We ran DFT (PBEsol) on Al_Si (site 1 of 2) in 4H-silicon carbide (P6_3mc, #186) ((0001)-oriented, in-plane biaxial strain of +1%, 1 of 16 sites doped) and found that its ΔE_sub is 1.74 eV. When P substituting for S (site 2 of 3) in Sb2STe2 (P3m1) (1 in 9) is calculated with PBE+D3(BJ), the ΔE_sub is 1.04 eV. When Cu_Mg (site 3 of 3) in trigonal Mg2ZnO3 (P-3m1, #164) (1 of 16 replaced) is calculated with PET-OMat-S (machine-learned potential), the ΔE_sub is 4.77 eV. When Ta substituting for Hf in ZrHfO4 (P-4m2) (1 in 4) is calculated with BLYP (remark: doubtful: it includes the strain energy of another functional's geometry), the ΔE_sub is 3.65 eV. We ran PBE+D3(BJ) on Y substituting for Hf (site 2 of 3) in Hf3ZrS7Se (P1) (1 in 6) and found that its ΔE_sub is 0.34 eV. When Pt_Ru in C15 LaRu2 (1 of 16 replaced) is calculated with DFT (PBE), the ΔE_sub is -1.77 eV. When Al_Si in rhombohedral HfSiC2 (R3m, #160) (1 of 7 replaced) is calculated with revTPSS (remark: doubtful: it includes the strain energy of another functional's geometry), the ΔE_sub is 0.76 eV. When Sn_In in trigonal InGa3Se3S (P3m1, #156) (biaxially strained by +2% in the ordered crystal's own (0001) plane, 1 out of 4) is calculated with PET-OMat-S+D3(BJ) (machine-learned potential), the ΔE_sub is 0.53 eV.